Simulation summary

Crystal	System	Functional	Remark	Result
In-Ga-Zn oxide (amorphous, 2:1:3 metal atomic ratio)	Zn atom (bonded to 4 O; 3.79 Å from the defect) at an O vacancy holding one H (charge +1; as H on metal; the missing O was bonded to 1 In, 1 Ga and 2 Zn; nearest metals Zn at 1.8 Å, Zn at 1.9 Å, In at 2.2 Å, Ga at 2.3 Å and Zn at 3.4 Å)	LAK on r²SCAN geometries	such values missed their lab check; a learned potential made the glass	nuclear quadrupole coupling constant C_Q of ⁶⁷Zn 21.5 MHz
a-InZnO (In:Zn = 2:1)	Zn atom (bonded to 4 O; 3.94 Å from the defect) at an O vacancy holding one H (charge +1; as H on metal; the missing O was bonded to 3 In and 1 Zn; nearest metals In at 2.3 Å, In at 2.4 Å, In at 2.4 Å, Zn at 2.7 Å and In at 2.9 Å)	r2SCAN	such values missed their lab check; a learned potential made the glass; the structure isn't a minimum in HSE06; includes a lasting rearrangement of the glass	nuclear quadrupole coupling constant C_Q of ⁶⁷Zn 44.9 MHz; electric-field-gradient (EFG) asymmetry η 0.60
a-GaZnO (Ga:Zn = 1:1)	Zn atom (bonded to 4 O; 3.52 Å from the defect) at interstitial H (charge -1; as H on metal; nearest metals Zn at 1.6 Å, Ga at 1.8 Å, Zn at 2.4 Å, Ga at 3.0 Å and Zn at 3.1 Å)	HSE06 on r²SCAN geometries	such values missed their lab check; a learned potential made the glass; usually not the lowest form at this charge	nuclear quadrupole coupling constant C_Q of ⁶⁷Zn 22.3 MHz
a-GaZnO (Ga:Zn = 1:5)	Zn atom (bonded to 4 O at 1.91 to 2.09 Å), pristine structure from quench run 5	LAK on r²SCAN geometries	such values missed their lab check; a learned potential made the glass	nuclear quadrupole coupling constant C_Q of ⁶⁷Zn -24.8 MHz
a-InZnO (In:Zn = 1:3)	Zn atom (bonded to 4 O; 3.45 Å from the defect) at an O vacancy holding one H (charge +1; as H on metal; the missing O was bonded to 4 Zn; nearest metals Zn at 1.9 Å, Zn at 2.0 Å, Zn at 2.1 Å, Zn at 2.7 Å and Zn at 3.4 Å)	HSE06 on r²SCAN geometries	such values missed their lab check; a learned potential made the glass	nuclear quadrupole coupling constant C_Q of ⁶⁷Zn 19.7 MHz
a-InZnO (In:Zn = 1:2)	Zn atom (bonded to 4 O at 1.94 to 2.05 Å), pristine structure from quench run 4	LAK on r²SCAN geometries	such values missed their lab check; a learned potential made the glass	nuclear quadrupole coupling constant C_Q of ⁶⁷Zn 13.3 MHz
In-Ga-Zn oxide (amorphous, 3:1:1 metal atomic ratio)	Zn atom (bonded to 4 O at 1.91 to 2.02 Å), pristine structure from quench run 6	LAK on r²SCAN geometries	such values missed their lab check; a learned potential made the glass	nuclear quadrupole coupling constant C_Q of ⁶⁷Zn 16.2 MHz
amorphous In-Zn oxide (In:Zn = 1:5)	Zn atom (bonded to 4 O; 3.91 Å from the defect) at interstitial H (charge +1; as a hydroxyl; nearest metals Zn at 2.3 Å, Zn at 2.3 Å, Zn at 2.6 Å, Zn at 2.6 Å and Zn at 2.7 Å)	r2SCAN	such values missed their lab check; a learned potential made the glass	nuclear quadrupole coupling constant C_Q of ⁶⁷Zn -12.5 MHz; electric-field-gradient (EFG) asymmetry η 0.21
a-GaZnO (Ga:Zn = 1:2)	Zn atom (bonded to 4 O; 3.94 Å from the defect) at interstitial H (charge -1; as H on metal; nearest metals Zn at 1.7 Å, Zn at 1.8 Å, Zn at 1.9 Å, Zn at 2.6 Å and Zn at 3.3 Å)	r2SCAN	such values missed their lab check; a learned potential made the glass; usually not the lowest form at this charge	nuclear quadrupole coupling constant C_Q of ⁶⁷Zn 26.5 MHz; electric-field-gradient (EFG) asymmetry η 0.15
In-Ga-Zn oxide (amorphous, 5:1:6 metal atomic ratio)	Zn atom (bonded to 4 O at 1.91 to 1.97 Å), pristine structure from quench run 5	r²SCAN with semicore states	such values missed their lab check; a learned potential made the glass	nuclear quadrupole coupling constant C_Q of ⁶⁷Zn 12.8 MHz
a-InZnO (In:Zn = 1:1)	Zn atom (bonded to 4 O; 3.40 Å from the defect) at an O vacancy (charge +2; the missing O was bonded to 1 In and 2 Zn; nearest metals Zn at 2.0 Å, In at 2.1 Å, Zn at 2.4 Å, Zn at 3.4 Å and Zn at 3.4 Å)	r2SCAN	such values missed their lab check; a learned potential made the glass; includes a lasting rearrangement of the glass	nuclear quadrupole coupling constant C_Q of ⁶⁷Zn 23.2 MHz; electric-field-gradient (EFG) asymmetry η 0.26
In-Ga-Zn oxide (amorphous, 1:3:6 metal atomic ratio)	Zn atom (bonded to 4 O at 1.91 to 2.06 Å), pristine structure from quench run 8	LAK on r²SCAN geometries	such values missed their lab check; a learned potential made the glass	nuclear quadrupole coupling constant C_Q of ⁶⁷Zn -22.2 MHz
a-GaZnO (Ga:Zn = 5:1)	Zn atom (bonded to 4 O; 3.62 Å from the defect) at an O vacancy holding one H (charge +1; as H on metal; the missing O was bonded to 3 Ga and 1 Zn; nearest metals Ga at 1.7 Å, Ga at 2.1 Å, Ga at 2.3 Å, Zn at 2.8 Å and Ga at 3.5 Å)	LAK on r²SCAN geometries	such values missed their lab check; a learned potential made the glass	nuclear quadrupole coupling constant C_Q of ⁶⁷Zn -15.3 MHz
a-GaZnO (Ga:Zn = 2:1)	Zn atom (bonded to 4 O; 3.36 Å from the defect) at an O vacancy with one H 3.4 Å away (charge +1; as H on metal; the missing O was bonded to 2 Ga and 1 Zn; the metals nearest to the vacant site are Ga at 1.7 Å, Ga at 2.0 Å, Zn at 2.1 Å, Ga at 3.3 Å and Zn at 3.4 Å)	LAK on r²SCAN geometries	such values missed their lab check; a learned potential made the glass	nuclear quadrupole coupling constant C_Q of ⁶⁷Zn -26.7 MHz
low-density a-InGaZnO4 model with ρ = 5.24 g·cm⁻³	Zn atom (bonded to 5 O; 3.42 Å from the defect) at interstitial H (charge +1; as a hydroxyl; nearest metals Ga at 2.4 Å, In at 2.6 Å, Zn at 2.7 Å, Ga at 2.9 Å and Zn at 3.4 Å)	HSE06 on r²SCAN geometries	such values missed their lab check; a learned potential made the glass	nuclear quadrupole coupling constant C_Q of ⁶⁷Zn 17.3 MHz
amorphous In-Ga-Zn oxide (In:Ga:Zn = 2:1:2)	Zn atom (bonded to 4 O at 1.96 to 2.05 Å), defect-free, quenched sample 7	r²SCAN with semicore states	such values missed their lab check; a learned potential made the glass	nuclear quadrupole coupling constant C_Q of ⁶⁷Zn -17.4 MHz
In-Ga-Zn oxide (amorphous, 1:1:2 metal atomic ratio)	Zn atom (bonded to 4 O at 1.89 to 2.00 Å), pristine structure from quench run 8	r²SCAN with semicore states	such values missed their lab check; a learned potential made the glass	nuclear quadrupole coupling constant C_Q of ⁶⁷Zn -19.1 MHz
In-Ga-Zn oxide (amorphous, 1:1:4 metal atomic ratio)	Zn atom (bonded to 4 O; 2.57 Å from the defect) at interstitial H (charge +1; as a hydroxyl; nearest metals Zn at 2.4 Å, Ga at 2.4 Å, Zn at 2.6 Å, In at 2.7 Å and Ga at 2.8 Å)	LAK on r²SCAN geometries	such values missed their lab check; a learned potential made the glass; includes a lasting rearrangement of the glass	nuclear quadrupole coupling constant C_Q of ⁶⁷Zn -30.4 MHz